Calculated properties

Within PET-OMat-S (machine-learned potential), Co2FeSn (space group P4/mmm) is found to have a ΔHf of 0.05 eV per atom.
MgIr2Ga (space group Fm-3m) was studied in PBEsol+SOC, where its near-Fermi-level density of states (DOS, window half-width ≈ 0.2 eV) equals 0.349 states/eV per atom.